Calculated properties

formula; system; theory; remark; result
gas-phase reaction MoHF₅ + H₂ → MoH₂F₄ + HF; -; PBE0-D3(BJ) on a saddle from the learned potential OrbMol-v2; "not checked against measurements; DFT didn't confirm this saddle"; saddle-point electronic energy on the singlet PES relative to the reactant asymptote 83.0 kJ/mol
gas-phase insertion Ru(CH3)Cp(CO)2 + SiF2 → Ru(SiF2CH3)Cp(CO)2; -; ωB97M-V on a saddle from the learned potential OrbMol-v2; "not checked against measurements; DFT didn't confirm this saddle"; electronic energy of the transition state for step 2 of 2 on the singlet pathway relative to the separated reactants 40.8 kJ/mol
gas-phase oxidative addition Ru(cod)(CO)2 + HCl → RuH(cod)Cl(CO)2; cod: 1,5-cyclooctadiene; ωB97M-V on a saddle from the learned potential OrbMol-v2; "not checked against measurements; DFT didn't confirm this saddle"; electronic energy of the transition state for step 2 of 2 on the singlet pathway relative to the separated reactants -30.1 kJ/mol
gas-phase reaction RhH(CO)₄ + CH₃SH → Rh(CH₃S)(CO)₄ + H₂; -; PW6B95-D3(BJ) on a saddle from the learned potential OrbMol-v2; "not checked against measurements; DFT didn't confirm this saddle"; saddle-point electronic energy on the singlet PES relative to the reactant asymptote 269.1 kJ/mol
gas-phase ligand exchange SiCl(CH3)3 + SiCl(CH3)3 → SiCl2(CH3)2 + Si(CH3)4; -; r2SCAN-D4 on a saddle from the learned potential OrbMol-v2; "not checked against measurements; DFT didn't confirm this saddle"; electronic energy of the transition state for step 2 of 2 on the singlet pathway relative to the separated reactants 204.2 kJ/mol